DFT results

zinc monosulfide [No. 156], electrons in the conduction band | r2SCAN+SOC | highest power factor over relaxation time (300 K): 1.7 ×10¹⁰ W/(m K² s) | highest power factor over relaxation time (600 K): 4.4 ×10¹⁰ W/(m K² s) | highest power factor over relaxation time (900 K): 8.1 ×10¹⁰ W/(m K² s)